low quartz (SiO₂), S substitutional on O neighboring a Ge substitutional on Si, charge +1, spin 1/2, about C1 symmetry, nucleus: O with 2 Si at 1.62 Å, 2.88 Å from the atom with the most spin by r²SCAN on HSE06 geometries (remark: in a test radical the isotropic part was over 25% off the all-electron value) -> isotropic ¹⁷O hyperfine constant A_iso -13.9 MHz, ¹⁷O anisotropic HFCC A_aniso (A∥ = A_iso + 2A_aniso) -6.08 MHz
[Pt(SO₄)(OH)₂(H₂O)₃] in aqueous solution, octahedral, singlet, ligand bound by 1 sulfuryl O; ligand, in any protonation state: sulfate by ωB97M-V/SMD//B3LYP-D4 with no outer waters -> Wiberg bond order from Pt to the ligand's sulfuryl O 0.49, lowest Pt–OH Wiberg bond index 0.61, largest Pt–O(hydroxo) Wiberg bond index 0.62, Pt–Ow Wiberg bond index (min) 0.29, max. WBI(Pt–OH2) 0.34
bare monoclinic HfO2(001), surface Hf atom (bonded to 5 O, and to N of the adsorbate; 0.9 Å below the adsorbate-free surface's top heavy atom) beside intact adsorbed N2, coverage 0.95 per nm² by r²SCAN on r²SCAN+rVV10 geometries (remark: the surface is metastable, as it has a lower form) -> Bader charge on Hf in the ground state 2.59 e, Bader charge of Hf with the core hole (hole charge included) 2.73 e
step Ru(p-cymene)(C6H8)* → Ru(cyclo-C(CH(CH₃)₂)CHCHC(CH₂)CHCH)(C6H8)* + H* on Ru(0001) + 5.7 CO/nm², 1.59 nm² cell, chd: 1,3-cyclohexadiene, cymene: p-cymene by RPBE//rev-vdW-DF2 -> ETS(covered) − ETS(clean), both relative to the gas phase 1.16 eV